Computed values

Q: What does r2SCAN+rVV10 give for polar o-HfO2 with 3.12% of the cations replaced by Mn and 1.56% of the O sites left vacant as compensation (σ = 0, one Hf31MnO63 SQS supercell, coherent polarization reversal with polar/spacer layer exchange) (remark: not checked against measurements)?
A: The relative energy of the reversed state (initial state = 0, dopants not redistributed) is 16.2 meV per formula unit and the ½ΔP on switching, c-axis component is 51.4 μC cm⁻².

Q: What does HSE06 on r2SCAN geometries give for an O atom (bonded to 2 In and 2 Zn at 1.95 to 2.28 Å) in non-crystalline InGaZnO4 (quenched, defect-free, sample ID 2) (remark: such values missed their lab check; a learned potential made the glass)?
A: The ¹⁷O C_Q is -2.89 MHz.

Q: What does ωB97M-V//ωB97X-D3(BJ) give for gaseous Mo(NtBu)2H2 (name: bis(tert-butylimido)dihydridomolybdenum)?
A: The Mo 4d character of the excess-electron orbital in the relaxed anion is 73 %, the N 2p character of the excess-electron orbital in the relaxed anion is 15 %, the H 1s character of the excess-electron orbital in the relaxed anion is 4 % and the rms radius of the added electron's orbital at the anion equilibrium geometry is 1.6 Å.

Task: estimate the HSE06 hybrid DFT result for Ir_{Si} in quartz (SiO2) (space group P3221) (total magnetization (μB): 2 for q = +1, 3 for q = 0, metastable minimum for q = +1) (remark: such values missed their lab check).
Answer: relaxation energy in charge state +1, from the equilibrium geometry of charge state 0 1.18 eV, S (q = +1, from the q = 0 geometry) 44, effective mode energy in charge state +1, one-dimensional +1/0 configuration coordinate 20 meV, relaxation energy in charge state 0, from the equilibrium geometry of charge state +1 1.25 eV, S (q = 0, from the q = +1 geometry) 41 and effective mode energy in charge state 0, one-dimensional +1/0 configuration coordinate 24 meV

Task: estimate the r2SCAN+rVV10 result for Cu_6 supported on Ge(100)(2×1)-H, two H per dimer (one on each dimer atom) (remark: this method missed its lab check; reactions weren't searched for, so a lower one may exist).
Answer: energy of the configuration with broken surface bonds relative to the lowest-energy intact one -2.14 eV

Q: What does rev-vdW-DF2//r2SCAN+rVV10 give for (cyclopentadienyl)tris(dimethylamido)hafnium adsorbed on a full inhibitor layer of butylamine (bound by BuNH2 → C4H11N*; 1.7 per nm²) on a-Si3N4 surface bearing 4.3 NH2 groups and 4.3 NH groups per nm² (supercell area of 1.16 nm²) (remark: not checked against measurements; one patch of a glass that a learned potential made; the slab has a lower form)?
A: The molecular ΔE_ads (negative for binding) is -0.94 eV.

Q: What does PBEsol + Landauer transport give for P at the Σ3 (112)[1-10] symmetric tilt grain boundary in fcc Cu (substituting for Cu, 3.19 solute atoms per nm²) (remark: the same calculation in r2SCAN missed its lab check on pure metals' clean boundaries; may not be converged)?
A: The additional specific resistance due to the solute is 0.246 fΩ m², the resistance-area product is 0.350 fΩ m², the mean electron reflection probability is 28.3 % and the ballistic Landauer conductance per unit area is 0.8091 ×10¹⁵ S/m².

Q: What does ωB97M-V/SMD//B3LYP-D4 give for HF attack on a Ge(SiH3)2F-SiH3 cluster representing SiGe with Ge–Si bond rupture in aqueous medium (3 additional explicit water molecules, 1 M etchant, associative mechanism) (remark: this method missed its lab check; ωB97M-V's barriers for Ge and SiGe are far above those from measured etch rates)?
A: The Gibbs free energy barrier at 25 °C (largest rise from the reactants or any preceding minimum) is 155.6 kJ/mol, the lg(k/s⁻¹) per bond from Eyring theory at 25 °C and c(etchant) = 1 mol/L is -14.5 and the log10 of the dilute-limit bimolecular TST rate constant per bond in M⁻¹ s⁻¹ at 25 °C is -14.5.

Q: What does scalar-relativistic MP2 give for a two-atom system of uncharged O and Zr in free space (state: lowest found, energy reference: free atoms) (remark: not checked against measurements)?
A: The interaction energy at a separation of 0.8 Å is 122.0 eV, the interaction energy at a separation of 0.9 Å is 67.14 eV, the interaction energy at a separation of 1 Å is 35.89 eV, the interaction energy at a separation of 1.1 Å is 17.72 eV, the interaction energy at a separation of 1.2 Å is 6.581 eV and the interaction energy at a separation of 1.3 Å is -0.429 eV.

Task: estimate the ωB97X-D3(BJ) result for gaseous AsEt2⁻ (singlet, anion of: diethylarsenic).
Answer: centre-to-ligand As–C distance 2.001 Å and C–As–C valence angle 97 degrees

Task: estimate the RPBE result for W on Si's site in NiSi2 (space group Fm-3m) (remark: not checked against measurements; the real crystal may never be dilute in its defects).
Answer: formation energy above that of the most favorable W site, at the Ni-rich extreme where the formation energy of a native defect falls to zero 0.62 eV, formation energy above that of the most favorable W site, at the Si-rich extreme where the formation energy of a native defect falls to zero 2.27 eV and formation energy above that of the most favorable W site, for chemical potentials at the middle of their allowed range 1.29 eV

Task: estimate the ωB97M-V//PBE0-D3(BJ) result for the gas-phase reaction WO2Cl2 + HF → WO2FCl + HCl.
Answer: molar enthalpy of reaction, Δ_rH_m, at 298 K -4.3 kJ/mol, reaction free energy at 298 K and 1 bar -7 kJ/mol, reaction free energy at 500 K and 1 bar -8 kJ/mol and reaction free energy at 700 K and 1 bar -10 kJ/mol

Task: estimate the B2GP-PLYP-D3(BJ)//ωB97X-D3(BJ) result for the ionizing electron–Zr(NH2)4 collision in the gas phase that yields the Zr(NH2)3 cation, a neutral NH2 fragment and 2 free electrons (remark: not checked against measurements).
Answer: Eth (thermochemical, 0 K) 9.99 eV

Q: What does TASK give for oxygen vacancy (V_O) close to the interface between amorphous HfO2 and amorphous Al2O3 (d = 0.5 Å from interface 2 into a-Al2O3, first shell 2 Al / 1 Hf) (remark: one site in one model; a nearby site is lower; a lower state of another sort isn't counted; not converged with the cell's size; a lower structure may be missing; the same calculation in HSE06 missed its lab check)?
A: The Fermi level above the amorphous HfO2 VBM at which charge states +2 and 0 have equal formation energy is 2.59 eV.

Task: estimate the ωB97M-V/SMD//B3LYP-D4 result for HCl attack on an In(OH)2(H2O)-SbH2 cluster representing InSb with In–Sb bond rupture in aqueous medium (explicit solvation by 3 further H2O, 1 mol/L etchant with its constituents already together, a pathway other than the lowest identified, initiated by coordination of the new group to the metal) (remark: this method missed its lab check; the vibrations don't confirm a saddle; the metal has fewer neighbors than in many solids, so may react far more easily than its film; the metal may hold too few waters; ωB97M-V's barriers on metals are below measured ones).
Answer: Gibbs free energy barrier at 25 °C (largest rise from the reactants or any preceding minimum) 145.3 kJ/mol

Q: What does r2SCAN meta-GGA give for an In atom (bonded to 6 O; 3.36 Å from the defect) at interstitial H (charge -1; as H on metal; nearest metals In at 1.8 Å, In at 2.2 Å, Ga at 2.6 Å, In at 2.8 Å and In at 3.4 Å) in amorphous multicomponent oxide with In, Ga and Zn cations in a mole ratio of 3:1:1 (remark: not checked against measurements; a learned potential made the glass; usually not the lowest form at this charge; includes a lasting rearrangement of the glass; without the cell's charged background, about 0.2 eV higher per unit of positive charge; with the core hole its sign may differ)?
A: The In 1s BE shift (initial state only) vs. mean In BE of the defect-free film is 0.41 eV and the initial-state In 1s core-level shift (CLS) from the same atom's binding energy in the pristine structure is 0.11 eV.

Q: What does rev-vdW-DF2 give for BBB adsorbed on Si-terminated IrSi(011) (axes b < a < c)?
A: The net QTAIM charge on the adsorbate is -0.28 e, the Δφ on adsorption at 1.57 nm² per adsorbate is 0.08 eV and the highest-frequency harmonic mode of the adsorbate is 1090 cm-1.

Q: What does B3LYP-D4/C-PCM give for the aqueous cleavage of the Si-O bond of Si(NHSiH3)(OSiH3)(OH)-OSiH3 (a cluster model of silicon oxynitride) by water (3 further explicit waters, in pure water, associative path) (remark: this method missed its lab check)?
A: The increase in Gibbs energy at 25 °C across the pair of points setting the barrier in ωB97M-V is 89.0 kJ/mol.

Q: What does r2SCAN meta-GGA give for polar orthorhombic (Pca21) HfO2 with Si on 6.25% of the cation sites ((001)-oriented film at -2% epitaxial strain, biaxial, one Hf30Si2O64 special quasirandom structure, uniform switching through the Pbcm phase, oxygen ions passing through the cation planes) (remark: not checked against measurements)?
A: The ferroelectric switching energy barrier is 171.1 meV per formula unit, the relative energy of the reversed state (initial state = 0, dopants not redistributed) is 0.3 meV per formula unit and the ½ΔP on switching, c-axis component is 78.6 μC cm⁻².

Q: What does HSE06 hybrid DFT give for F_{i} migration in anatase TiO2 (path: the lowest for long-range travel within one plane, charge +1) (remark: a rival form or path lies close; not checked against measurements)?
A: The minimum eigenvalue of ΔPij = Pij(saddle) − ⟨Pij(ground state)⟩, averaged over orientations, P being the elastic dipole tensor (positive for expansion) is 0.3 eV, the middle eigenvalue of ΔP = P_saddle − ⟨P_ground state⟩, with ⟨ ⟩ the average over orientations (positive for lattice expansion) is 1.2 eV and the largest eigenvalue of ΔPij = Pij(saddle) − ⟨Pij(ground state)⟩ averaged over orientations (positive for lattice expansion) is 4.4 eV.

Task: estimate the HSE06 hybrid DFT result for interstitial H near the interface of Al2O3 on GaN(0001) (0.6 Å into the amorphous Al2O3 from interface 1, the Ga face, (0001), of GaN against Al2O3, bonded to 1 O at charge +1, bonded to 1 Al at charge -1) (remark: one site in one model; its depth differs with its charge; this method missed its lab check; includes rebonding).
Answer: 1D configuration coordinate offset ΔQ, charge states +1/-1 6.9 amu^½ Å

Task: estimate the ωB97M-V//ωB97X-D3(BJ) result for gaseous RuF2Cl (name: chlorodifluororuthenium).
Answer: energy of the relaxed anion relative to the anion at the neutral geometry -0.38 eV

Q: What does ωB97M-V//ωB97X-D3(BJ) give for the gas-phase dissociative electron attachment e⁻ + Ta(NtBu)F2 → TaF2 + NtBu⁻ (remark: not checked against measurements; a ground state's spin is unsure)?
A: The Eth (thermochemical, 0 K) is 5.66 eV.

Q: What does r2SCAN+rVV10 give for a free-standing (11-20) film of 10 cation layers cut from wurtzite (P63mc) ZnO (with 3 HF taken up on each face per 29 Å² cell) (remark: not checked against measurements)?
A: The Δd_1,2/d_bulk (cation layers counted from the surface, average of both surfaces) is 11.8 %, the Δd_2,3/d_bulk (cation layers counted from the surface, average of both surfaces) is -3.5 %, the Δd_3,4/d_bulk (cation layers counted from the surface, average of both surfaces) is 2.0 %, the Δd_4,5/d_bulk (cation layers counted from the surface, average of both surfaces) is -1.2 % and the Δd_5,6/d_bulk (cation layers counted from the surface, average of both surfaces) is 1.0 %.